Formula & Symmetry & Case & Theory & Remark & Seebeck coefficient at 900 K (doping 1e+18 per cm³) [μV/K] & Seebeck coefficient at 900 K (doping 1e+19 per cm³) [μV/K] & Seebeck coefficient at 900 K (doping 1e+20 per cm³) [μV/K] & Seebeck coefficient at 900 K (doping 1e+21 per cm³) [μV/K] \\
\hline
orthorhombic PdSrP2O7 & Imma, orthorhombic & hole carriers & HSE06 + SOC & - & 713 & 514 & 315 & 102 \\
orthorhombic SnHgCu2Te2S2 & Fmm2, orthorhombic & electrons as charge carriers & r2SCAN + SOC & The undoped crystal's own electrons and holes change the coefficient by 10 μV/K or more up to 10¹⁹ per cm³ at 300 K, up to 10²⁰ at 600 K and up to 10²⁰ at 900 K, and the second set's often at heavier doping and lower temperature too. Those values, of which some even have their sign reversed, hang on the overlap, and on giving electrons and holes the same relaxation time. r2SCAN can close a real gap. HSE06 gives these bands a gap of 0.23 eV & -13 & -18 & -59 & -52 \\